DFT-PBEsol run on Si(111):H with one H on every atop site, band of the Si-H stretch of SiH bonded to three Si (5 modes per cell) at the reacting site before the step Si-H* + SiMe3(NMe2) → Si-SiMe3* + HNMe2, 1.2 nm² cell (remark: not checked against measurements; rough, from few k-points) finished: infrared intensity (per cell, summed over both in-plane directions) = 0.0 km/mol
DFT-PBEsol run on α-cristobalite SiO2(101) with 4.9 single silanols per nm², band of the Si-O stretch of OH bonded to Si (mixed with the motion of the slab's own bonds; the 2nd highest in wavenumber of 3 such; one mode per cell) at the reacting site after the step O-H* + Si(nPr)(OMe)3 → O-Si(nPr)(OMe)2* + MeOH, 1.6 nm² cell (remark: not checked against measurements; the product may have lower forms) finished: infrared intensity (per cell, field normal to the surface) = 160 km/mol